At the r2SCAN meta-GGA level, an In atom (bonded to 6 O; 4.00 Å from the defect) at interstitial H (charge -1; as H on metal; nearest metals In at 1.7 Å, Ga at 1.9 Å, Ga at 2.9 Å, In at 3.4 Å and In at 3.5 Å) in amorphous InGaZnO$_4$ (remark: not checked against measurements; a learned potential made the glass; usually not the lowest form at this charge; without the cell's charged background, about 0.2 eV higher per unit of positive charge; with the core hole its sign may differ) shows an initial-state In 1s binding-energy shift (relative to its element's mean in the defect-free film) of -0.14 eV and an initial-state In 1s binding-energy shift (relative to the same atom without the defect) of -0.16 eV.